First-principles data

RPBE run on Ge GB diffusion in fcc Au (along the Σ7 (321)[-111] symmetric tilt GB) (remark: the same calculation in r2SCAN missed its lab check) finished: energy of the substitutional Ge above the most stable state of Ge there = 0.00 eV, energy of the pair of substitutional Ge and a vacancy on Au sites above the most stable state of Ge there = 0.18 eV, energy of the Ge interstitial or interstitialcy above the most stable state of Ge there = 0.34 eV
RPBE run on Ge diffusion along the Σ9 (221)[1-10] symmetric tilt grain boundary in fcc Cu (remark: the same calculation in r2SCAN missed its lab check) finished: energy of the substitutional Ge above the most stable state of Ge there = 0.00 eV, energy of the pair of substitutional Ge and a vacancy on Cu sites above the most stable state of Ge there = 0.45 eV, energy of the Ge interstitial or interstitialcy above the most stable state of Ge there = 0.84 eV